We ran r²SCAN+rVV10//rev-vdW-DF2 on the reaction Ru(Me-amd)2(CO)2* → Ru(Me-amd)(CO)2* + Me-amd* on Ru(10-15) precovered with 17.7 Si per nm² (1.69 nm² cell, Me-amd: N,N'-dimethylacetamidinate) (remark: the same calculation in rev-vdW-DF2 missed its lab check on clean surfaces' barriers; the surface itself rearranges; the layer rearranges into a lower form than its reference; the layer is metastable; DFT didn't follow the whole path) and found that its E_TS − E(separately adsorbed products) is 3.61 eV.

When the reaction SiHCl3* → SiHCl2* + Cl* on Si-terminated CoSi2(111) precovered with 9.0 Cl per nm² (1.12 nm² cell) is calculated with optB88-vdW//rev-vdW-DF2 (remark: the same calculation in rev-vdW-DF2 missed its lab check on clean surfaces' barriers; the surface itself rearranges; the layer rearranges into a higher form than its reference, and a lower one may exist; the barrier may be too high, as the path starts above the reactants' lowest state; the saddle has no imaginary mode on a rigid slab; may include a further rebuilding of the surface; the saddle is mainly another motion than the bond's breaking), the E_TS − E(separately adsorbed products) is 2.04 eV.

We ran RPBE//rev-vdW-DF2 on CH₃OH* → CH₂OH* + H* on Mo(321) precovered with 2.7 CH₂CHCH₂/nm² (in-plane cell area 1.11 nm²) (remark: the layer rearranges into a higher form than its reference, and a lower one may exist) and found that its E_TS − E(separately adsorbed products) is 1.28 eV and its transition-state energy relative to that on the clean surface, both referenced to the gas phase is 0.75 eV.

When the elementary step SiH₃CH₃* → CH₃* + SiH₃* over the Si termination of NbSi₂(101̄2) in the presence of preadsorbed niobium (16.9 atoms/nm²) (in-plane cell area 1.53 nm²) is calculated with rev-vdW-DF2 (remark: this method missed its lab check on clean surfaces' barriers; the surface itself rearranges; the layer rearranges into a lower form than its reference; an adsorbed state may be short-lived; the layer is metastable; only an estimate, as no saddle converged), the E_TS − E(separately adsorbed products) is 0.87 eV.

When cleavage of Si₂H₆* to 2 SiH₃* on Si-terminated tetragonal MoSi₂(112) at 6.5 nm⁻² Br precoverage (in-plane cell area 1.24 nm²) is calculated with RPBE//rev-vdW-DF2 (remark: the surface itself rearranges; the layer rearranges into a higher form than its reference, and a lower one may exist; the layer has a lower arrangement that the search missed; DFT didn't follow the whole path), the E_TS − E(separately adsorbed products) is 1.59 eV.

We ran r²SCAN+rVV10//rev-vdW-DF2 on the reaction SiH3CH3* → CH3* + SiH3* on Ru/Si-terminated CsCl-type RuSi(110) precovered with 7.2 Cl per nm² (in-plane cell area 0.97 nm²) (remark: the same calculation in rev-vdW-DF2 missed its lab check on clean surfaces' barriers; the surface itself rearranges; the layer rearranges into a higher form than its reference, and a lower one may exist; the barrier may be too high, as the path starts above the reactants' lowest state) and found that its E_TS − E(separately adsorbed products) is 0.99 eV.

We ran r²SCAN+rVV10//rev-vdW-DF2 on the reaction CH3CHCH2* → CH2CHCH2* + H* on Al/Co-terminated CoAl(110) precovered with 6.6 AlCl per nm² (0.91 nm² cell) (remark: the same calculation in rev-vdW-DF2 missed its lab check on clean surfaces' barriers; an adsorbed state may be short-lived; the layer rearranges into a higher form than its reference, and a lower one may exist; the slab's lower magnetic state isn't used) and found that its E_TS − E(separately adsorbed products) is 0.75 eV.

We ran RPBE//rev-vdW-DF2 on SiHCl₃* ⟶ SiHCl₂* + Cl* on a 5.1 nm⁻² F-precovered, Si-terminated IrSi(011) surface (b < a < c) (in-plane cell area 1.57 nm²) (remark: the saddle has no imaginary mode on a rigid slab; the saddle is mainly another motion than the bond's breaking) and found that its E_TS − E(separately adsorbed products) is 1.37 eV and its transition-state energy referenced to the vapour-phase reactant is 2.04 eV.

When the decomposition of SiH₂I₂* to SiH₂I* + I* over silicon-terminated TaSi₂(101̄2) with preadsorbed bromine (7.9 atoms/nm²) (in-plane cell area 1.53 nm²) is calculated with optB88-vdW//rev-vdW-DF2 (remark: the same calculation in rev-vdW-DF2 missed its lab check on clean surfaces' barriers; the surface itself rearranges; the layer rearranges into a higher form than its reference, and a lower one may exist; an adsorbed state may be short-lived; the layer has a lower arrangement that the search missed; may include a further rebuilding of the surface; only an estimate, as no saddle converged), the E_TS − E(separately adsorbed products) is 1.96 eV.

We ran r²SCAN+rVV10//rev-vdW-DF2 on the reaction SiH₄* → SiH₃* + H* on Si-terminated NiSi₂(111) precovered with 1.7 PF₃ per nm² (in-plane cell area 1.15 nm²) (remark: the same calculation in rev-vdW-DF2 missed its lab check on clean surfaces' barriers; an adsorbed state may be short-lived) and found that its E_TS − E(separately adsorbed products) is 1.69 eV.

We ran r²SCAN+rVV10//rev-vdW-DF2 on SiH₂I₂(ad) → SiHI₂(ad) + H(ad) on Ni/Si-terminated NiSi(111) precovered with PF₃ at 2.6 × 10¹⁴ cm⁻² (in-plane cell area 1.16 nm²) (remark: the same calculation in rev-vdW-DF2 missed its lab check on clean surfaces' barriers; an adsorbed state may be short-lived; the barrier may be too high, as the path starts above the reactants' lowest state; the layer rearranges into a higher form than its reference, and a lower one may exist) and found that its E_TS − E(separately adsorbed products) is 2.34 eV.

We ran r²SCAN+rVV10//rev-vdW-DF2 on the reaction HI* → H* + I* on Al/Ni-terminated NiAl(110) precovered with 7.5 I per nm² (0.94 nm² cell) (remark: the same calculation in rev-vdW-DF2 missed its lab check on clean surfaces' barriers; the layer rearranges into a higher form than its reference, and a lower one may exist; the barrier may be too high, as the path starts above the reactants' lowest state) and found that its E_TS − E(separately adsorbed products) is 0.89 eV.

We ran optB88-vdW//rev-vdW-DF2 on the reaction H2O2* → OOH* + H* on Rh(111) precovered with 3.0 PF3 per nm² (1.01 nm² cell) (remark: the same calculation in rev-vdW-DF2 missed its lab check on clean surfaces' barriers; an adsorbed state may be short-lived; only an estimate, as no saddle converged; further bonds break past the saddle) and found that its E_TS − E(separately adsorbed products) is 0.69 eV.

When the reaction (Cp)* → cyclo[CCHCHCHCH]* + H* on Ni-terminated δ-Ni2Si(100) (axes b < a < c) precovered with 15.3 Si per nm² (in-plane cell area 1.05 nm²) is calculated with optB88-vdW//rev-vdW-DF2 (remark: the same calculation in rev-vdW-DF2 missed its lab check on clean surfaces' barriers; the barrier may be too high, as the path starts above the reactants' lowest state), the E_TS − E(separately adsorbed products) is 1.50 eV and the transition-state energy relative to that on the clean surface, both referenced to the gas phase is 1.01 eV.

We ran optB88-vdW//rev-vdW-DF2 on Si₂H₆* → SiH₃SiH₂* + H* on Co/Si-terminated CoSi(100) with 1.9 EtCp/nm² preadsorbed (in-plane cell area 1.56 nm²) (remark: the same calculation in rev-vdW-DF2 missed its lab check on clean surfaces' barriers) and found that its E_TS − E(separately adsorbed products) is 0.62 eV and its transition-state energy referenced to the vapour-phase reactant is -1.92 eV.

When the reaction SiH3CH3* → CH3* + SiH3* on Si-terminated PtSi(011) (axes b < a < c) precovered with 5.1 F per nm² (in-plane cell area 1.58 nm²) is calculated with r²SCAN+rVV10//rev-vdW-DF2 (remark: the same calculation in rev-vdW-DF2 missed its lab check on clean surfaces' barriers; the surface itself rearranges; the layer rearranges into a higher form than its reference, and a lower one may exist), the E_TS − E(separately adsorbed products) is 2.23 eV.

When the reaction AlH(CH3)2* → Al(CH3)2* + H* on Al/Sc-terminated Al3Sc(111) precovered with 8.6 Br per nm² (1.16 nm² cell) is calculated with optB88-vdW//rev-vdW-DF2 (remark: the same calculation in rev-vdW-DF2 missed its lab check on clean surfaces' barriers; the layer rearranges into a higher form than its reference, and a lower one may exist; an adsorbed state may be short-lived; the saddle has no imaginary mode on a rigid slab), the E_TS − E(separately adsorbed products) is 0.68 eV.

When the reaction Si₂H₆* → SiH₃SiH₂* + H* on Si-terminated Mo₃Si(110) precovered with 3.7 N(CH₃)₂ per nm² (in-plane cell area 1.35 nm²) is calculated with r²SCAN+rVV10//rev-vdW-DF2 (remark: the same calculation in rev-vdW-DF2 missed its lab check on clean surfaces' barriers; the layer rearranges into a higher form than its reference, and a lower one may exist; an adsorbate has partly split; the saddle has no imaginary mode on a rigid slab; the search may have missed a lower arrangement of the layer), the E_TS − E(separately adsorbed products) is 0.49 eV.

When the elementary step AlH(CH₃)₂* → AlH(CH₃)* + CH₃* on IrAl(110) (Al/Ir termination) precovered with 9.8 F per nm² (in-plane cell area 1.02 nm²) is calculated with RPBE//rev-vdW-DF2 (remark: the surface itself rearranges; the layer rearranges into a higher form than its reference, and a lower one may exist; an adsorbed state may be short-lived; the layer has a lower arrangement that the search missed; the saddle has no imaginary mode on a rigid slab; the search may have missed a lower arrangement of the layer; may include a further rebuilding of the surface), the E_TS − E(separately adsorbed products) is 0.88 eV.

We ran r²SCAN+rVV10//rev-vdW-DF2 on the reaction Ru(acac)2* → Ru(acac)* + acac* on Al-terminated RuAl(100) precovered with 7.4 Al per nm² (1.61 nm² cell, acac: acetylacetonate) (remark: the same calculation in rev-vdW-DF2 missed its lab check on clean surfaces' barriers; the surface itself rearranges) and found that its E_TS − E(separately adsorbed products) is 1.44 eV.

We ran RPBE//rev-vdW-DF2 on the surface reaction N₂O(ads) → NO(ads) + N(ads) on Cp-covered Ir(111) (1.9 Cp nm⁻²) (in-plane cell area 1.61 nm²) (remark: the layer has a lower arrangement that the search missed; the barrier may be too high, as the path starts above the reactants' lowest state; counts from the reactant's rearranged layer; the top may be too high, as its layer is in a higher form than the reactant's) and found that its E_TS − E(separately adsorbed products) is 1.34 eV and its transition-state energy referenced to the vapour-phase reactant is 0.53 eV.

When the reaction Al(CH3)* → Al* + CH3* on Al/Rh-terminated RhAl(110) precovered with 5.9 Al(CH3) per nm² (in-plane cell area 1.01 nm²) is calculated with RPBE//rev-vdW-DF2 (remark: the layer rearranges into a higher form than its reference, and a lower one may exist; the barrier may be too high, as the path starts above the reactants' lowest state; the saddle has no imaginary mode on a rigid slab), the E_TS − E(separately adsorbed products) is 0.15 eV.

When the decomposition of Al(CH₃)₂Cl* to Al(CH₃)₂* + Cl* over aluminum-terminated Al₃Ta(110) with preadsorbed carbon (8.6 atoms/nm²) (in-plane cell area 1.4 nm²) is calculated with r²SCAN+rVV10//rev-vdW-DF2 (remark: the same calculation in rev-vdW-DF2 missed its lab check on clean surfaces' barriers; the surface itself rearranges; the layer rearranges into a higher form than its reference, and a lower one may exist; the layer rearranges into a lower form than its reference; the layer has a lower arrangement that the search missed; may include a further rebuilding of the surface; further bonds break past the saddle), the E_TS − E(separately adsorbed products) is 1.16 eV.

When the reaction Si3H8* → SiH3SiHSiH3* + H* on Si-terminated C54-TiSi2(111) precovered with 5.9 I per nm² (1.36 nm² cell) is calculated with optB88-vdW//rev-vdW-DF2 (remark: the same calculation in rev-vdW-DF2 missed its lab check on clean surfaces' barriers; the surface itself rearranges; the layer rearranges into a higher form than its reference, and a lower one may exist; the layer has a lower arrangement that the search missed), the E_TS − E(separately adsorbed products) is 0.98 eV.

We ran RPBE//rev-vdW-DF2 on the reaction Al(CH3)3* → Al(CH3)2* + CH3* on Al-terminated Al3Ti(110) precovered with 17.1 Al per nm² (1.4 nm² cell) (remark: the surface itself rearranges) and found that its E_TS − E(separately adsorbed products) is 0.35 eV and its transition-state energy referenced to the vapour-phase reactant is 0.25 eV.

When HCN* dissociation to CH* + N* over Si-precovered, Si-terminated tetragonal WSi₂(112) (14.5 adatoms/nm²) (in-plane cell area 1.24 nm²) is calculated with optB88-vdW//rev-vdW-DF2 (remark: the same calculation in rev-vdW-DF2 missed its lab check on clean surfaces' barriers; the surface itself rearranges; the search may have missed a lower arrangement of the layer), the E_TS − E(separately adsorbed products) is 2.01 eV, the transition-state energy referenced to the vapour-phase reactant is -1.58 eV and the transition-state energy relative to that on the clean surface, both referenced to the gas phase is -0.96 eV.

We ran RPBE//rev-vdW-DF2 on the reaction Si2H6* → 2 SiH3* on Si-terminated MnP-type RhSi(011) (axes b < a < c) precovered with 12.6 Si per nm² (in-plane cell area 1.58 nm²) (remark: the search may have missed a lower arrangement of the layer) and found that its E_TS − E(separately adsorbed products) is 1.99 eV and its transition-state energy referenced to the vapour-phase reactant is 1.22 eV.